[DFT (r2SCAN)] rock-salt PaAs: interband ε2 (0.5 eV) = 53, interband ε2 (0.75 eV) = 59, interband ε2 (1 eV) = 23, interband ε2 (1.25 eV) = 14, interband ε2 (1.5 eV) = 11, interband ε2 (2 eV) = 5.3
[DFT (r2SCAN)] FeNiCu [Imm2]: interband ε2 (0.5 eV) = 13, interband ε2 (0.75 eV) = 15, interband ε2 (1 eV) = 21, interband ε2 (1.25 eV) = 19, interband ε2 (1.5 eV) = 21, interband ε2 (2 eV) = 24
[DFT (r2SCAN)] MgTiCo2 [Fm-3m]: interband ε2 (0.5 eV) = 54, interband ε2 (0.75 eV) = 34, interband ε2 (1 eV) = 32, interband ε2 (1.25 eV) = 27, interband ε2 (1.5 eV) = 26, interband ε2 (2 eV) = 22
[DFT (r2SCAN)] Ca4Au5Zn2 [P2/m]: interband ε2 (0.5 eV) = 83, interband ε2 (0.75 eV) = 44, interband ε2 (1 eV) = 26, interband ε2 (1.25 eV) = 20, interband ε2 (1.5 eV) = 16, interband ε2 (2 eV) = 11
[DFT (r2SCAN)] Sr5Ca2Sn3N2 [Cmmm]: interband ε2 (3 eV) = 14, interband ε2 (5 eV) = 5.1
[DFT (r2SCAN)] Fe4Ni3 [P6/mmm]: interband ε2 (3 eV) = 14, interband ε2 (5 eV) = 5.1
[DFT (r2SCAN)] Ba2Ag3In2 [Cmcm]: interband ε2 (0.5 eV) = 56, interband ε2 (0.75 eV) = 37, interband ε2 (1 eV) = 30, interband ε2 (1.25 eV) = 21, interband ε2 (1.5 eV) = 18, interband ε2 (2 eV) = 17
[DFT (r2SCAN)] Nb4C2AsS [P-6m2]: interband ε2 (3 eV) = 13, interband ε2 (5 eV) = 11